[DD-r²SCAN] ZnGaInO₄ (space group No. 10), substitutional Os on the Ga site, no cation disorder, net spin moment per supercell 2 μB in charge state +3 and 1 μB in charge state +2 (remark: such values missed their lab check): emission linewidth at 0 K for hole capture by the +2 charge state = 0.47 eV
[PBEsol on r²SCAN+rVV10 geometries] V substituting for Nb at a (112̄0)-oriented 180° domain wall in R3c LiNbO₃, wall of Y type, charge 0, defect at (0, 0, 0) in the non-polar parent phase's rhombohedral cell, coverage of one defect per 82 Å² of wall (remark: not checked against measurements): defect-to-DW binding energy (positive means attraction) = -0.015 eV, magnitude of the defect energy difference between the two domains = 0.001 eV